First-principles data

formula; system; functional; remark; result
OH-terminated m-HfO2(-111) (terminal OH: 2.3 nm⁻², bridging OH: 2.3 nm⁻²); "Ru atom (in C5H5Ru; bonded to 5 C, and to 3 O and Hf of the surface) of the adsorbed product of the step O-H* + RuCp2 → O-Ru(C5H5)* + CpH, coverage 0.76 per nm²"; r²SCAN ΔSCF on r²SCAN+rVV10 geometries; "its lab check passed, but had no case like this; its calibration, in a metal, may not carry over; the product may have lower forms; less sure for a transition metal in a compound"; ruthenium 3d5/2 ionisation energy referred to the adsorbate-free surface's vacuum level after calibration against a single measured line 285.94 eV
clean (110) surface of RuAl; "surface Ru atom (bonded to 6 Al and 4 Ru, and to C and Pt of the adsorbate; 0.2 Å above the adsorbate-free surface's top heavy atom) beside reacted Pt(MeCp)Me3 (split into C8H12Pt (on Al and Ru), CH3 (on Al and Ru) and H (on Ru)), coverage 1.00 per nm²"; r²SCAN ΔSCF on r²SCAN+rVV10 geometries; "its lab check passed, but had no case like this; its calibration, in a metal, may not carry over; other products may be lower"; binding energy E_b of the ruthenium 3d5/2 level with respect to the Fermi energy after calibration to one experimental line 278.99 eV
O(2×2)/Ru(0001) surface with hcp-site O at 1/4 ML coverage; "surface Ru atom (bonded to 9 Ru, and to Se of the adsorbate; 1.2 Å below the adsorbate-free surface's top heavy atom) beside intact adsorbed H2Se, coverage 0.99 per nm²"; RPBE ΔSCF on r²SCAN+rVV10 geometries; "its lab check passed, but had no case like this; at best metastable, as a reacted form is lower"; "binding energy E_b of the ruthenium 3d5/2 level with respect to the Fermi energy after calibration to one experimental line 279.66 eV; ruthenium 3d5/2 core-electron binding energy shift (ΔCEBE) from the same level in the substrate -0.34 eV"
Cl/Si(100)-(2×1) (1 ML, one Cl per dimer atom); "Ru atom (in O4Ru; bonded to 4 O, and to Si of the surface) of reacted RuO4 (split into Ru (on Si) and 4 × O (on Si)), coverage 0.85 per nm²"; r²SCAN ΔSCF on r²SCAN+rVV10 geometries; "its lab check passed, but had no case like this; its calibration, in a metal, may not carry over; other products may be lower; less sure, as electrons probably drifted into a level that the hole pulls down; less sure for a transition metal in a compound"; ruthenium 3d5/2 ionisation energy referred to the adsorbate-free surface's vacuum level after calibration against a single measured line 284.52 eV
bare Rh(111); "Ru atom (in C8H10O2Ru; bonded to 6 C, and to Rh of the surface) of the adsorbed product of the step Ru(dmbd)(CO)3 → Ru(dmbd)(CO)2* + CO* (dmbd = 2,3-dimethylbutadiene), coverage 1.01 per nm²"; RPBE ΔSCF on r²SCAN+rVV10 geometries; "its lab check passed, but had no case like this; its calibration, in a metal, may not carry over; the product may have lower forms; less sure for a transition metal in a compound"; binding energy E_b of the ruthenium 3d5/2 level with respect to the Fermi energy after calibration to one experimental line 280.10 eV
gaseous bis(cyclopentadienyl)ruthenium (RuCp2); Ru atom (bonded to 10 C), isolated molecule; RPBE ΔSCF on r²SCAN+rVV10 geometries; "its lab check passed, but lacked some of these elements; its calibration, in a metal, may not carry over; less sure for a transition metal in a compound"; Ru 3d5/2 BE (vs. E_vac, one-point calibration to experiment) 285.66 eV